orthorhombic KCd$_2$F$_5$ (Immm, #71), point defect S$_{F}$ (3-fold site), 1 in every 20 substituted | LDA | theoretical widest gap near the Fermi level: 1.734 eV | theoretical gap between filled and empty levels: 0.200 eV
monoclinic Co$_3$C$_2$Se$_2$O$_{10}$ (C2/m, #12), neutral point defect Co$_{Se}$, 34-atom supercell | HSE12 | theoretical widest gap near the Fermi level: 1.425 eV | theoretical gap between filled and empty levels: 0.308 eV | net spin moment of the cell: 21 μB | largest spin moment on one atom: 2.834 μB
Sr2ZnAsBi (P-1), Lu substituting for Sr (3-fold site), 1 in 12 | HSE06 | theoretical widest gap near the Fermi level: 0.398 eV | theoretical gap between filled and empty levels: 0.000 eV
wadsleyite (Mg$_2$SiO$_4$), point defect Ti$_{Mg}$ (site 1 of 3), 1 in every 8 substituted | AK13 | theoretical widest gap near the Fermi level: 3.344 eV | theoretical gap between filled and empty levels: 1.096 eV [expt.: undoped Mg2SiO4 (forsterite, olivine, Pnma): band gap 8.8 eV (approximate)]
monoclinic Zn$_6$S$_5$Te (C2, #5), neutral point defect V$_{Zn}$ (site 2 of 3), 36-atom supercell | HSE06 | theoretical widest gap near the Fermi level: 2.795 eV | theoretical gap between filled and empty levels: 0.000 eV
rhombohedral Sr$_3$Sb$_2$S$_4$Te$_2$ (R-3m, #166) | HSE06+D3(BJ) | theoretical widest gap near the Fermi level: 1.265 eV | theoretical gap between filled and empty levels: 1.265 eV
LiTlPb2O6 (R3), In substituting for Pb (site 2 of 2), 1 in 8 | r2SCAN | theoretical widest gap near the Fermi level: 0.481 eV | theoretical gap between filled and empty levels: 0.000 eV
zinc-blende InP (F-43m, #216), point defect Y$_{In}$, 1 in every 16 substituted | HSE06 | theoretical widest gap near the Fermi level: 1.559 eV | theoretical gap between filled and empty levels: 1.559 eV [expt.: undoped InP (F-43m): band gap 1.35 eV (300 K)]
trigonal HgZn$_2$SSe$_2$ (P3m1, #156), neutral point defect S$_{Se}$ (next to 3 Hg and 1 Zn), 24-atom supercell | HSE06 | theoretical widest gap near the Fermi level: 1.108 eV | theoretical gap between filled and empty levels: 1.108 eV
tetragonal BaCu$_2$O$_2$ (I4$_1$/amd, #141), point defect P$_{O}$, 1 in every 12 substituted | r²SCAN0 (remark: doubtful) | theoretical widest gap near the Fermi level: 1.840 eV
NaBC (P63/mmc), Sr substituting for Na, 7.14% Sr | SOGGA11-X | theoretical widest gap near the Fermi level: 2.159 eV | theoretical gap between filled and empty levels: 0.000 eV
monoclinic TlInTiF$_6$ (Cm, #8) | r2SCAN | theoretical widest gap near the Fermi level: 2.642 eV | theoretical gap between filled and empty levels: 2.642 eV